Simulation summary

RbCuMgSe2 in Cmme was studied in r2SCAN+rVV10, where its formation energy equals -1.07 eV/atom.
RbU2Se5 in Immm was studied in r2SCAN+rVV10, where its formation energy equals -1.48 eV/atom.
Within r2SCAN+U, Li4MnVW2O12 in P1 is found to have a formation energy of -2.29 eV/atom.
Al₂Pd₇Ca₃ in R3̄m was studied in DFT-r2SCAN, where its formation energy equals -0.81 eV/atom.
Cu₄Pd₅Ti in P4/mmm was studied in DFT-r2SCAN, where its formation energy equals -0.27 eV/atom.
nickel hydrogencyanamide in Pnnm was studied in DFT-r2SCAN, where its formation energy equals 0.03 eV/atom.
RuCoScGe in F4̄3m was studied in DFT-r2SCAN, where its formation energy equals -0.47 eV/atom.
HfMoCr4 in F-43m was studied in DFT-r2SCAN, where its formation energy equals 0.19 eV/atom.
Within DFT-r2SCAN, Ga₂Ni₃Y in Cmmm is found to have a formation energy of -0.53 eV/atom.
Cu₂Pt₇Sr₃ in R3̄m was studied in DFT-r2SCAN, where its formation energy equals -0.76 eV/atom.
Within DFT-r2SCAN, CoCrMo in Imma is found to have a formation energy of 0.17 eV/atom.
Within DFT-r2SCAN, AgAl5 in Pmmm is found to have a formation energy of 0.03 eV/atom.